{"compound": "Ga2BiS4", "space_group": "P4/nnc", "system": "temperature: 600, bands: hse06, doping: 19", "method": "r²SCAN's bands fitted to HSE06's (with spin-orbit coupling)", "bandgap of the input band structure (HSE06 with spin-orbit coupling, negative if the bands overlap) [eV]": 2.40}
{"compound": "BaCu2O2", "space_group": "I41/amd", "system": "temperature: 300, bands: hse06, doping: 20", "method": "r²SCAN's bands fitted to HSE06's (with spin-orbit coupling)", "bandgap of the input band structure (HSE06 with spin-orbit coupling, negative if the bands overlap) [eV]": 2.70}
{"compound": "MgBi2Te4", "space_group": "R-3m", "system": "temperature: 900, bands: hse06, doping: 20", "method": "r²SCAN's bands fitted to HSE06's (with spin-orbit coupling)", "bandgap of the input band structure (HSE06 with spin-orbit coupling, negative if the bands overlap) [eV]": 0.19}
{"compound": "Au3La3Sb4", "space_group": "I-43d", "system": "temperature: 900, bands: hse06, doping: 19", "method": "r²SCAN's bands fitted to HSE06's (with spin-orbit coupling)", "bandgap of the input band structure (HSE06 with spin-orbit coupling, negative if the bands overlap) [eV]": 0.77}
{"compound": "Ga4SnSb2Te", "space_group": "I-42m", "system": "temperature: 900, bands: hse06, doping: 20", "method": "r²SCAN's bands fitted to HSE06's (with spin-orbit coupling)", "bandgap of the input band structure (HSE06 with spin-orbit coupling, negative if the bands overlap) [eV]": 0.63}